Calculated properties

r²SCAN on HSE06 geometries gives a B–vacancy defect pair (BGa–VAs) in GaAs (gallium(III) arsenide) (charge 0, spin 1/2, about Cs symmetry, nucleus: As with 4 Ga at 2.45 to 2.46 Å, 5.87 Å from the atom with the most spin, mean of 2 alike) (remark: this charge is never the stable one; the isotropic part lacks core polarization; in a test radical the isotropic part was over 25% off the all-electron value) an isotropic ⁷⁵As hyperfine coupling a of 84.1 MHz and an axial ⁷⁵As hyperfine coupling b (A∥ = a + 2b) of 6.24 MHz.